Formula & Space group & Case & Theory & Remark & Impurity donor depth below the bottom of the conduction band with the HSE06 hybrid functional [eV] & Deepest defect energy level above the VBM or below the CBM, whichever is closer (DFT-HSE06) [eV] \\
\hline
SrTa$_2$O$_6$ & Pnma & F$_{O}$ center & a hydrogen-like model (on r²SCAN's band mass) & a hydrogen-like estimate & 0.01 & 0.01 \\